* reaction Ru(acac)* + O* → Ru* + CH3C(O)2CHC(CH3)O* on Ru(10-11), acac: acetylacetonate: optB88-vdW//rev-vdW-DF2 (remark: the same calculation in rev-vdW-DF2 missed its lab check; close to its periodic image, so may depend on the cell's size; the saddle is only one stage's, and another may be higher; the barrier may be too low, as DFT didn't follow the whole path; DFT didn't follow the whole path; the saddle is mainly another motion than the bond's breaking) activation energy Ea (reference: reactants adsorbed separately) 1.95 eV
* the reaction MoOCl3* + Zn* → MoOCl2* + ZnCl* on Mo(110): r2SCAN+rVV10//rev-vdW-DF2 (remark: the same calculation in rev-vdW-DF2 missed its lab check; only an estimate, as no saddle converged) activation energy Ea (reference: reactants adsorbed separately) 0.74 eV